Calculated properties

Q: What does a mean-field microkinetic model on rev-vdW-DF2 (worse than guessing on published processes) give for thermal ALD of W on W(110) from WOCl4, then CO (doses: 10 Pa for 2 s then 100 Pa for 10 s, with 5 s purges) (remark: this model missed its lab check; no growth of W, with solid WCl2 favoured; that may be false, as this functional puts deposition too far uphill)?
A: The net W loading per cycle at T = 100 °C is 0.00 atoms/nm².